Simulation summary

1. tetragonal BaPdF4 (I4/mcm, No. 140), temperature: 300: DFT (r2SCAN) four-phonon contribution to the total scattering rate of heat-carrying phonons at 300 K (BTE, r2SCAN) 20 %, Λ_50 at 300 K (phonon BTE, r2SCAN) 28.4 nm
2. orthorhombic disodium selenate (Fddd, No. 70), temperature: 300: DFT (r2SCAN) four-phonon contribution to the total scattering rate of heat-carrying phonons at 300 K (BTE, r2SCAN) 22 %, Λ_50 at 300 K (phonon BTE, r2SCAN) 9.3 nm
3. trigonal Ca3Mg2Cu2As4 (P-3m1, No. 164), temperature: 300: r²SCAN+rVV10 four-phonon contribution to the total scattering rate of heat-carrying phonons at 300 K (BTE, r2SCAN) 6 %, Λ_50 at 300 K (phonon BTE, r2SCAN) 25.4 nm
4. SrPbGeS4 (Ama2), temperature: 300: DFT (r2SCAN) four-phonon contribution to the total scattering rate of heat-carrying phonons at 300 K (BTE, r2SCAN) 20 %, Λ_50 at 300 K (phonon BTE, r2SCAN) 2.2 nm
5. zircon-type thorium orthogermanate, temperature: 300: DFT (r2SCAN) four-phonon contribution to the total scattering rate of heat-carrying phonons at 300 K (BTE, r2SCAN) 4 %, Λ_50 at 300 K (phonon BTE, r2SCAN) 55.9 nm
6. LiBiMgO4 (Imma), temperature: 300: DFT (r2SCAN) four-phonon contribution to the total scattering rate of heat-carrying phonons at 300 K (BTE, r2SCAN) 4 %, Λ_50 at 300 K (phonon BTE, r2SCAN) 26.6 nm
7. monoclinic PbSn2O6 (Cm, No. 8), temperature: 300: DFT (r2SCAN) four-phonon contribution to the total scattering rate of heat-carrying phonons at 300 K (BTE, r2SCAN) 4 %, Λ_50 at 300 K (phonon BTE, r2SCAN) 78.4 nm
8. orthorhombic calcium dichloride (Pnnm, No. 58), temperature: 300: r²SCAN+rVV10 four-phonon contribution to the total scattering rate of heat-carrying phonons at 300 K (BTE, r2SCAN) 21 %, Λ_50 at 300 K (phonon BTE, r2SCAN) 6.0 nm